Calculated properties

According to r2SCAN meta-GGA, the (4 0 -1) surface plane of CoAl3O6 (space group Cm, No. 8) (spin-unpolarized) (remark: may be polar) has a surface energy of 1.42 J/m².
At the r2SCAN meta-GGA level, the (1 1 2) surface plane of RhSF (space group P42/mmc, No. 131) (remark: perhaps lowered by a distortion) shows a surface energy of 0.92 J/m².
According to r2SCAN meta-GGA, the (1 0 0) surface plane of orthorhombic YNiO3 has a surface energy of 1.59 J/m².
According to r2SCAN meta-GGA, the (0 1 0) surface plane of ScHf3N (space group Pmn21, No. 31) has a surface energy of 1.63 J/m².
At the r2SCAN+rVV10 level, the (0 0 1) surface plane of Ag2CdSnSeS3 (space group Cm, No. 8) shows a surface energy of 0.38 J/m².
At the r2SCAN meta-GGA level, the (0 0 1) surface plane of BaSc4Ir4 (space group P4/nmm, No. 129) shows a surface energy of 0.22 J/m².
At the r2SCAN meta-GGA level, the (110) surface of AgBi2TaTe2O10 (space group P-1) shows a surface energy of 0.40 J/m².
According to DFT-LDA, the (0001) surface plane of Ti13Se12S14 (space group P-3m1, No. 164) has a surface energy of 0.20 J/m².